RPBE ΔSCF on r2SCAN+rVV10 geometries predicts that a Si atom (in Cl3Si; bonded to 3 Cl, and to Pt of the surface) of the adsorbed product of the step SiCl4 → SiCl3* + Cl* on bare (111)-oriented platinum surface (areal coverage of 0.94 per square nanometer) (remark: its lab check passed, but had no case like this; the program warned about the relaxation's electronic state; the product may have lower forms) has a core-level Si 2p3/2 binding energy (from the Fermi level, calibrated to one measured line) of 101.34 eV.
r2SCAN on HSE06 geometries predicts that P(Ge)–V(Ge) in diamond-cubic germanium (No. 227) (at the measured lattice, charge 0, spin 1/2, about Cs symmetry, nucleus: Ge with 3 Ge at 2.47 to 2.56 Å, 3.51 Å from the atom with the most spin, mean of 2 alike) (remark: probably depends on the cell's size; sensitive to the k-mesh; the isotropic part lacks core polarization) has an isotropic ⁷³Ge hyperfine coupling a of -31.5 MHz and an axial ⁷³Ge hyperfine coupling b (A∥ = a + 2b) of -1.60 MHz.